We ran rev-vdW-DF2 on orthorhombic YAlC (Cmcm, no. 63) and found that its enthalpy of formation is -0.50 eV atom⁻¹.
We ran r2SCAN+rVV10 on monoclinic Ba3Ti3O8 (C2/m, no. 12) and found that its enthalpy of formation is -3.31 eV atom⁻¹.
We ran r2SCAN on orthorhombic Cu4Au3Al (Immm, no. 71) and found that its enthalpy of formation is -0.14 eV atom⁻¹.
We ran r2SCAN on rhombohedral BaMg6O(AsO4)4 (R-3m, no. 166) and found that its enthalpy of formation is -2.19 eV atom⁻¹.
We ran r2SCAN on HfPdCuIn (F-43m) and found that its enthalpy of formation is -0.48 eV atom⁻¹.
When hexagonal Hf36GaSi17C18 (P-6m2, no. 187) (non-spin-polarized) is calculated with r2SCAN, the enthalpy of formation is -0.85 eV atom⁻¹.
When BiAsSe3 (R3m) is calculated with r2SCAN+rVV10, the enthalpy of formation is -0.23 eV atom⁻¹.
When trigonal Sr2InGe3 (P3m1, no. 156) is calculated with r2SCAN, the enthalpy of formation is -0.52 eV atom⁻¹.
When rhombohedral nickel trifluoride (R-3, no. 148) is calculated with r2SCAN, the enthalpy of formation is -1.95 eV atom⁻¹.
When Mg4Au3Ge (P4/mmm) is calculated with r2SCAN, the enthalpy of formation is -0.47 eV atom⁻¹.
We ran r2SCANh on orthorhombic BaHf4N6 (Cmcm, no. 63) and found that its enthalpy of formation is -1.76 eV atom⁻¹.
We ran r2SCANh on triclinic Sr16Y7Bi8MnO48 (P-1, no. 2) and found that its enthalpy of formation is -2.59 eV atom⁻¹.
We ran r2SCAN on CuZn35O36 (P3m1) and found that its enthalpy of formation is -1.60 eV atom⁻¹.
In experiments on MgTe (phase not stated), the formation enthalpy is -1.08 eV/atom (298 K). We ran r2SCAN on cubic magnesium telluride (Fm-3m, no. 225) and found that its enthalpy of formation is -0.98 eV atom⁻¹.
When monoclinic Ca2BiMnO6 (P21/c, no. 14) is calculated with r2SCAN, the enthalpy of formation is -2.25 eV atom⁻¹.
When pyrochlore Y2Ge2O7 (Fd-3m) is calculated with r2SCAN+rVV10, the enthalpy of formation is -2.93 eV atom⁻¹.
When trigonal Ni2CrTe3 (P3m1, no. 156) is calculated with r2SCAN+rVV10, the enthalpy of formation is -0.24 eV atom⁻¹.
We ran r2SCAN on CaPt2AlSi (P4/nmm) and found that its enthalpy of formation is -1.09 eV atom⁻¹.
When LuRu3B2 (P6/mmm) is calculated with r2SCAN, the enthalpy of formation is -0.51 eV atom⁻¹.
When tetragonal Zr4MnCu (I422, no. 97) is calculated with r2SCAN, the enthalpy of formation is -0.05 eV atom⁻¹.
When Cu15Si4-type Li15Ge4 is calculated with r2SCAN, the enthalpy of formation is -0.36 eV atom⁻¹.
We ran HSE06 on Zn3Al2Se6 (R3) and found that its enthalpy of formation is -0.93 eV atom⁻¹.
When Mg4ZnO5 (I4/m) is calculated with HSE06+D3, the enthalpy of formation is -2.66 eV atom⁻¹.
Experimentally, VO2 (P42/mnm) has a formation enthalpy of -713 kJ/mol (tetragonal). When vanadium dioxide(R) is calculated with r2SCAN, the enthalpy of formation is -2.62 eV atom⁻¹.
When triclinic CuI3 (P-1, no. 2) is calculated with r2SCAN+rVV10, the enthalpy of formation is -0.09 eV atom⁻¹.
We ran r2SCAN on Lu7Ta8SbO32 (C2) and found that its enthalpy of formation is -3.37 eV atom⁻¹.
When trigonal CaAg2Se2 (P-3m1, no. 164) is calculated with r2SCAN+rVV10, the enthalpy of formation is -0.98 eV atom⁻¹.
We ran r2SCANh on monoclinic Zn16GaAl15O16N16 (Cm, no. 8) and found that its enthalpy of formation is -1.68 eV atom⁻¹.
As measured, Zn3N2 (Ia-3) has a formation enthalpy of -23 kJ/mol, or -0.0477 eV/atom (cubic). When Zn3N2 (Ia-3) is calculated with HSE06, the enthalpy of formation is 0.06 eV atom⁻¹.
We ran r2SCAN+rVV10 on orthorhombic PbSnS3 (Pnma, no. 62) and found that its enthalpy of formation is -0.57 eV atom⁻¹.
We ran r2SCAN on rhombohedral BaSr2Ca2F10 (R-3m, no. 166) and found that its enthalpy of formation is -4.20 eV atom⁻¹.
We ran r2SCAN+rVV10 on monoclinic Sr2GaSnN (P21/m, no. 11) and found that its enthalpy of formation is -0.73 eV atom⁻¹.